Calculated properties

compound, space group, system, functional, remark, result
Ti2InAlC, "P4/mmm, No. 123", -, LDA, -, V/N 14 A^3/atom
In4AlPSb4, R3m, -, LAK, -, DOS near EF (about ±0.2 eV) 0.034 states/eV per atom
MgRhZn, "Amm2, No. 38", ε_biax = +3% in the (100) plane, PET-OMAD-S (machine-learned potential), -, strain energy 16.79 meV atom⁻¹; mean in-plane stress (negative in compression) 5.813 GPa
palmierite-type Ba3Nb2O8, R-3m, -, PBEsol, without LO-TO splitting, maximum zone-center phonon frequency (no LO-TO splitting) 847 cm⁻¹
Li4RaSb2, "R-3m, No. 166", -, HSEsol, -, elastic stiffness constant C13 9.72 GPa; elastic stiffness constant C33 72.13 GPa; elastic stiffness constant C44 18.39 GPa; VRH Poisson's ratio 0.190; vL (polycrystal) 3.670 km/s; vt (polycrystal) 2.271 km/s
MnRu2Bi, Fm-3m, on the lattice of MnRu2Sb, HSE06, -, DOS near EF (about ±0.2 eV) 0.293 states/eV per atom; spin polarization ratio near the Fermi energy 57.25 %; largest single-site spin moment (m_max) 4.143 Bohr magnetons
Li2InGaSe4, "I-4, No. 82", -, rev-vdW-DF2, -, V/N 25 A^3/atom
Cd3Cu, "Pmm2, No. 25", cell parameters taken from Ag3Cu, SOGGA, doubtful, mean Fermi velocity ⟨vF⟩ 13.01 10⁵ m/s
InGa3PSb3, "P3m1, No. 156", -, LDA, doubtful: it includes the strain energy of another functional's geometry, enthalpy of formation -0.1 eV per atom
ScCoIr2B2, "Cccm, No. 66", ε_biax = +2% in the (010) plane, r²SCAN+SOC, -, DOS near EF (about ±0.4 eV) 0.429 states/eV per atom; strain energy 12.90 meV atom⁻¹; mean in-plane stress (negative in compression) 8.417 GPa
CaH4O2Br2, "C2/m, No. 12", -, MACE-MPA-0+D3(BJ) (machine-learned potential), -, lowest zone-center optical phonon frequency (negative if imaginary) 27.98 cm⁻¹
MgYNO, "P4/mmm, No. 123", -, LDA, -, enthalpy of formation -2.6 eV per atom
NbTa2W3, "P4/mmm, No. 123", -, PBEsol, -, bulk modulus B0 259 GPa
V4Cr, R-3m, +1.5% shear strain between [11-20] and [0001], PBEsol, -, DOS near EF (about ±0.2 eV) 1.368 states/eV per atom; strain energy 0.754 meV atom⁻¹; shear stress σs 1.195 GPa
Sn3Cu2In, P-6m2, on the lattice of Ag3Cu2In, r²SCAN+SOC, -, DOS near EF (about ±0.2 eV) 0.353 states/eV per atom
NaBiSn2O6, "R3, No. 146", -, PBEsol, -, Debye temperature from elastic constants 419.5 K
In2Ga2BSb5, "I-4m2, No. 119", -, WC, -, DOS near EF (about ±0.2 eV) 0.077 states/eV per atom
ScTiRh, "P-62m, No. 189", -, LDA, -, V/N 17 A^3/atom
InGaSe2, "P3m1, No. 156", under 1 GPa, PET-MAD-S 1.6+D3(BJ) (machine-learned potential), without LO-TO splitting, maximum zone-center phonon frequency (no LO-TO splitting) 272 cm⁻¹
TiSSe, "Pnma, No. 62", -, LDA, -, calculated band gap 0.0 eV
PbSi3Ge4, "R3m, No. 160", ε_biax = -1.5% in the (0001) plane, PET-MAD-S 1.6 (machine-learned potential), without LO-TO splitting, maximum zone-center phonon frequency (no LO-TO splitting) 400 cm⁻¹
Sn3PtS4Se2Te2, "P1, No. 1", -, rVV10, doubtful, electron effective mass m* 0.58 m_e
Pd5Ag3, "Cmmm, No. 65", -, MVS, -, DOS near EF (about ±0.2 eV) 0.743 states/eV per atom
Ca2MnTeO6, "Fm-3m, No. 225", -, PET-OMat-S (machine-learned potential), not the ground state, V/N 13 A^3/atom
rock salt niobium carbide, "Fm-3m, No. 225", ε_biax = +1% in the (110) plane, MEAM (force field), -, strain energy 4.422 meV atom⁻¹; mean in-plane stress (negative in compression) 5.900 GPa
Mg2Zn3Al, "R-3m, No. 166", "biaxially strained by +1.6% in the (0001) plane, cell otherwise fixed", PBEsol, -, calculated band gap 0.0 eV
PbFeO3, "Pm-3m, No. 221", -, HSE06, without LO-TO splitting, maximum zone-center phonon frequency (no LO-TO splitting) 469 cm⁻¹
MgBeGe2As4, "I-4, No. 82", -, LDA, doubtful: it includes the strain energy of another functional's geometry, enthalpy of formation -0.2 eV per atom
La2Zn2GeSn, "P-6m2, No. 187", -, MACE-MPA-0 (machine-learned potential), -, lowest zone-center optical phonon frequency (negative if imaginary) -30.42 cm⁻¹
SnSi5C6, "C222, No. 21", -, PET-OMAD-S (machine-learned potential), without LO-TO splitting, maximum zone-center phonon frequency (no LO-TO splitting) 828 cm⁻¹
Bi2AsS2, "C2/m, No. 12", -, PBEsol, -, enthalpy of formation -0.2 eV per atom
Ca2AuO2Cl, "R-3m, No. 166", -, v2-sregTM, -, electron effective mass m* 0.58 m_e